cubic strontium titanate (Pm-3m, no. 221) by PBE (remark: doubtful) -> hole effective mass mh* harmonically averaged over directions 1.182 m₀
MgCdSe2 (P3m1, no. 156) by LDA -> hole effective mass mh* harmonically averaged over directions 0.313 m₀
Zn4GeSiO8 (I-4, no. 82), [001] axis strained by +1.5%, remaining dimensions unchanged by PBEsol (remark: doubtful) -> hole effective mass mh* harmonically averaged over directions 2.900 m₀
W2Mo2Te5SSe2 (Cm), +2.4% biaxial strain in the (100) plane by rVV10 -> hole effective mass mh* harmonically averaged over directions 1.079 m₀, strain-induced change in total energy 13.40 meV atom⁻¹, average in-plane normal stress (+ tensile, − compressive) 3.556 GPa
hafnium titanate (P-42_1m, no. 113) by PBE -> hole effective mass mh* harmonically averaged over directions 2.491 m₀
K2LaLuTe4 (C2/m, no. 12) by PBEsol -> hole effective mass mh* harmonically averaged over directions 0.371 m₀, Voigt–Reuss–Hill shear modulus 17.23 GPa, Young's modulus (Voigt–Reuss–Hill average) 43.11 GPa, polycrystalline Poisson's ratio ν (Hill average) 0.251, polycrystalline longitudinal elastic wave velocity vl 3.131 km s⁻¹
wurtzite GaP (P63mc), -1.5% biaxial strain in the (0001) plane by PBEsol -> hole effective mass mh* harmonically averaged over directions 0.267 m₀, strain-induced change in total energy 5.858 meV atom⁻¹, average in-plane normal stress (+ tensile, − compressive) -3.189 GPa; vs measured: unstrained GaP (F-43m): hole mass = 0.6 m_e (weighted average)
W2MoO9 (Cmmm, no. 65), ε_biax = -2.25% in the (001) plane by PBEsol (remark: doubtful: the gap is so narrow that the bands may be inverted) -> hole effective mass mh* harmonically averaged over directions 1.840 m₀
Na3WN3 (Cc), +0.5% biaxial strain in the (010) plane by PBE (remark: doubtful) -> hole effective mass mh* harmonically averaged over directions 3.300 m₀
Hf2Zr2SnS10 (P-3m1, no. 164), ε_biax = +0.75% in the (0001) plane by PBEsol -> hole effective mass mh* harmonically averaged over directions 0.644 m₀
molybdenum disulfide, 2D sheet by rev-vdW-DF2 (remark: doubtful) -> hole effective mass mh* harmonically averaged over directions 0.570 m₀
K3ScCl6 (Fm-3m, no. 225) by r²SCAN (remark: doubtful) -> hole effective mass mh* harmonically averaged over directions 2.223 m₀
CuAlI4, 2D sheet by PBE (remark: doubtful) -> hole effective mass mh* harmonically averaged over directions 0.849 m₀
GeSiO4 (P321, no. 150), under 3 GPa pressure by vdW-DF-cx -> hole effective mass mh* harmonically averaged over directions 2.027 m₀
InSc4N5 (I4/m, no. 87) by PBEsol -> hole effective mass mh* harmonically averaged over directions 0.439 m₀, Voigt–Reuss–Hill shear modulus 142.1 GPa, Young's modulus (Voigt–Reuss–Hill average) 346.3 GPa, c11 379.7 GPa, c12 113.0 GPa
In2AlN3 (P-3m1, no. 164), under 8 GPa pressure by WC (remark: doubtful) -> hole effective mass mh* harmonically averaged over directions 0.669 m₀
InGa5N6 (Cm, no. 8) by PBEsol -> hole effective mass mh* harmonically averaged over directions 0.390 m₀
lonsdaleite (carbon) (P6_3/mmc, no. 194), +2% equibiaxial strain in (0001), other strain components zero by SCC-DFTB (tight binding) -> hole effective mass mh* harmonically averaged over directions 0.563 m₀, strain-induced change in total energy 19.94 meV atom⁻¹, average in-plane normal stress (+ tensile, − compressive) 26.86 GPa; vs measured: C (diamond, Fd-3m): hole mass = 1.1 m_e (single crystal, effective mass from Hall data, natural p-type, Hall measurements)
YLaAl2O6 (P-3m1, no. 164), in the unit cell of YLuAl2O6 by LDA -> hole effective mass mh* harmonically averaged over directions 1.621 m₀
CsAgO (I4/mmm, no. 139) by PBEsol -> hole effective mass mh* harmonically averaged over directions 2.248 m₀
InScO3 (C2/m, no. 12) by PBEsol -> hole effective mass mh* harmonically averaged over directions 2.622 m₀
Ca2Mg4SbBi3 (Cm, no. 8) by PW91 -> hole effective mass mh* harmonically averaged over directions 0.129 m₀
W2Se3S, 2D sheet, +4.8% equibiaxial in-plane strain by PBE -> hole effective mass mh* harmonically averaged over directions 1.401 m₀, strain-induced change in total energy 60.46 meV atom⁻¹, average in-plane stress σ2D (+ tensile, − compressive) 5.961 N/m
B1 barium oxide, under 1 GPa pressure by r²SCAN -> hole effective mass mh* harmonically averaged over directions 1.018 m₀